{"compound": "PtAu4Ag4", "space_group": "I4/mmm, no. 139", "method": "PET-OMat-S (machine-learned potential)", "C44 [GPa]": 33.84, "ν_H": 0.399, "aggregate compressional wave velocity V_P [km s⁻¹]": 3.241, "transverse acoustic velocity v_T in polycrystalline form [km s⁻¹]": 1.330, "Debye characteristic temperature from elastic data [K]": 172.6}
{"compound": "Mg3La4Sc", "space_group": "P4/mmm", "method": "PET-OMat-S (machine-learned potential)", "C44 [GPa]": 30.79, "ν_H": 0.290, "aggregate compressional wave velocity V_P [km s⁻¹]": 3.483, "transverse acoustic velocity v_T in polycrystalline form [km s⁻¹]": 1.895, "Debye characteristic temperature from elastic data [K]": 199.3}
{"compound": "GaAl3As3Bi", "space_group": "R3m", "method": "DFT-HSE06", "C44 [GPa]": 35.05, "ν_H": 0.251, "aggregate compressional wave velocity V_P [km s⁻¹]": 4.918, "transverse acoustic velocity v_T in polycrystalline form [km s⁻¹]": 2.836, "Debye characteristic temperature from elastic data [K]": 320.7}
{"compound": "ytterbium niobate", "space_group": "I4_1/amd, no. 141", "method": "DFT-HSE06", "C44 [GPa]": 13.83, "ν_H": 0.391, "aggregate compressional wave velocity V_P [km s⁻¹]": 5.418, "transverse acoustic velocity v_T in polycrystalline form [km s⁻¹]": 2.296, "Debye characteristic temperature from elastic data [K]": 321.5}
{"compound": "Pt7Ni2", "space_group": "P-31m, no. 162", "method": "PET-OMat-S (machine-learned potential)", "C44 [GPa]": 58.18, "ν_H": 0.367, "aggregate compressional wave velocity V_P [km s⁻¹]": 4.099, "transverse acoustic velocity v_T in polycrystalline form [km s⁻¹]": 1.877, "Debye characteristic temperature from elastic data [K]": 257.1}
{"compound": "Y5AuSe4", "space_group": "I4/m", "method": "SevenNet-l3i5 (machine-learned potential)", "C44 [GPa]": 8.31, "ν_H": 0.331, "aggregate compressional wave velocity V_P [km s⁻¹]": 3.734, "transverse acoustic velocity v_T in polycrystalline form [km s⁻¹]": 1.877, "Debye characteristic temperature from elastic data [K]": 214.5}
{"compound": "Sc2Zn2O5", "space_group": "P-3m1, no. 164", "method": "SevenNet-l3i5 (machine-learned potential)", "C44 [GPa]": 8.70, "ν_H": 0.349}
{"compound": "ordered Ba0.5Sr0.5Se0.5Te0.5", "space_group": "R3m, no. 160", "method": "PET-OMAD-S (machine-learned potential)", "C44 [GPa]": 31.09, "ν_H": 0.247, "aggregate compressional wave velocity V_P [km s⁻¹]": 3.601, "transverse acoustic velocity v_T in polycrystalline form [km s⁻¹]": 2.088, "Debye characteristic temperature from elastic data [K]": 209.9}
{"compound": "neptunium monosulfide", "space_group": "Fm-3m, no. 225", "measured": "ordered moment 0.9 μB (NaCl type, for Np)", "method": "DFT-PBEsol", "C44 [GPa]": 23.54, "largest single-site spin moment (m_max) [μ_B]": 3.268, "ν_H": 0.281, "aggregate compressional wave velocity V_P [km s⁻¹]": 4.002, "transverse acoustic velocity v_T in polycrystalline form [km s⁻¹]": 2.211, "Debye characteristic temperature from elastic data [K]": 270.8}
{"compound": "ordered Cs0.5K0.5CaBi", "space_group": "P4mm, no. 99", "method": "DFT-r2SCAN", "C44 [GPa]": 4.14, "ν_H": 0.301, "aggregate compressional wave velocity V_P [km s⁻¹]": 2.558, "transverse acoustic velocity v_T in polycrystalline form [km s⁻¹]": 1.365, "Debye characteristic temperature from elastic data [K]": 129.1}
{"compound": "CaHf3N4", "space_group": "P6_3/mmc, no. 194", "method": "SevenNet-l3i5 (machine-learned potential)", "C44 [GPa]": 85.56, "ν_H": 0.294}
{"compound": "Mg2RuGa", "space_group": "P6_3/mmc, no. 194", "method": "PET-OMAD-S (machine-learned potential)", "C44 [GPa]": 42.34, "ν_H": 0.312, "aggregate compressional wave velocity V_P [km s⁻¹]": 5.155, "transverse acoustic velocity v_T in polycrystalline form [km s⁻¹]": 2.692, "Debye characteristic temperature from elastic data [K]": 346.9}